Simulation summary

surface reaction cyclo[CH2CH2CH2CHCH2CH2CHCH](ads) → cod(ads) + H(ads) on Rh(111), cod: 1,5-cyclooctadiene | harmonic transition-state theory on RPBE//rev-vdW-DF2 | lg(k_fwd/s⁻¹) at 200 °C: 8.7 | lg(k_fwd/s⁻¹) at 300 °C: 9.5 | lg(k_fwd/s⁻¹) at 400 °C: 10.0 | log10 of the reverse reaction rate per site in s⁻¹ at unit coverages and 300 °C: 6.4
CH3CH(ads) → CH3(ads) + CH(ads) on mixed-terminated (Al/Ni) NiAl(110) | harmonic transition-state theory on r2SCAN+rVV10//rev-vdW-DF2 (remark: the same calculation in rev-vdW-DF2 missed its lab check on barriers) | lg(k_fwd/s⁻¹) at 200 °C: 1.7 | lg(k_fwd/s⁻¹) at 300 °C: 3.7 | lg(k_fwd/s⁻¹) at 400 °C: 5.1 | log10 of the reverse reaction rate per site in s⁻¹ at unit coverages and 300 °C: 2.5
surface reaction SiClN(C(CH3)(NCH3))(CH3)(ads) → Me-amd(ads) + SiCl(ads) on RuSi(110) (CsCl structure type, Ru/Si termination), Me-amd: N,N'-dimethylacetamidinate | harmonic transition-state theory on optB88-vdW//rev-vdW-DF2 (remark: the same calculation in rev-vdW-DF2 missed its lab check on barriers) | lg(k_fwd/s⁻¹) at 200 °C: 7.0 | lg(k_fwd/s⁻¹) at 300 °C: 8.0 | lg(k_fwd/s⁻¹) at 400 °C: 8.7 | log10 of the reverse reaction rate per site in s⁻¹ at unit coverages and 300 °C: 11.6
elementary step CHCC(CH)CHC* + * → CHCCHC* + CHC* on Ru(10-15) | harmonic transition-state theory on optB88-vdW//rev-vdW-DF2 (remark: the same calculation in rev-vdW-DF2 missed its lab check on barriers) | lg(k_fwd/s⁻¹) at 200 °C: 9.0 | lg(k_fwd/s⁻¹) at 300 °C: 9.7 | lg(k_fwd/s⁻¹) at 400 °C: 10.3 | log10 of the reverse reaction rate per site in s⁻¹ at unit coverages and 300 °C: 1.0
the reaction HCO* → CO* + H* on Si-terminated IrSi(011) (axes b < a < c) | harmonic transition-state theory on optB88-vdW//rev-vdW-DF2 (remark: the same calculation in rev-vdW-DF2 missed its lab check on barriers) | lg(k_fwd/s⁻¹) at 200 °C: 4.5 | lg(k_fwd/s⁻¹) at 300 °C: 6.1 | lg(k_fwd/s⁻¹) at 400 °C: 7.3 | log10 of the reverse reaction rate per site in s⁻¹ at unit coverages and 300 °C: 3.8
reaction Mo(PhEt)2* + O* → Mo(cyclo[C(CHCH3)CHCHCHCHCH])(PhEt)* + OH* on Mo(110), PhEt: ethylbenzene | harmonic transition-state theory on r2SCAN+rVV10//rev-vdW-DF2 (remark: the same calculation in rev-vdW-DF2 missed its lab check on barriers) | log10 of the site-normalized forward rate constant in s⁻¹ at unit coverages, 200 °C: -0.5 | log10 of the site-normalized forward rate constant in s⁻¹ at unit coverages, 300 °C: 1.9 | log10 of the site-normalized forward rate constant in s⁻¹ at unit coverages, 400 °C: 3.6 | log10 of the reverse reaction rate per site in s⁻¹ at unit coverages and 300 °C: -22.2
reaction Ni(CH2CHCH2)(Cp)* → Ni(cyclo[CCHCHCHCH])(CH2CHCH2)* + H* on Si-terminated NiSi2(111) precovered with 5.2 I per nm², lateral cell area: 1.15 nm² | harmonic transition-state theory on rev-vdW-DF2 (remark: this method missed its lab check on clean surfaces' barriers; the surface itself rearranges; DFT didn't follow the whole path; may be too fast, as any rise to the separated fragments isn't counted) | lg(k_fwd/s⁻¹) at 200 °C: -8.2 | lg(k_fwd/s⁻¹) at 300 °C: -4.6 | lg(k_fwd/s⁻¹) at 400 °C: -2.1 | log10(reaction probability per collision from the gas) at 300 °C, site blocking by the layer ignored: -14.8
dissociation of Al(CH3CH(CH2)CH3)3I* into Al(CH3CH(CH2)CH3)2I* and CH3CH(CH2)CH3* on Al/Sc-terminated Al3Sc(111) | harmonic transition-state theory on rev-vdW-DF2 (remark: this method missed its lab check on barriers; an adsorbate has partly split) | lg(k_fwd/s⁻¹) at 200 °C: 6.9 | lg(k_fwd/s⁻¹) at 300 °C: 7.8 | lg(k_fwd/s⁻¹) at 400 °C: 8.4 | log10 of the reverse reaction rate per site in s⁻¹ at unit coverages and 300 °C: 2.3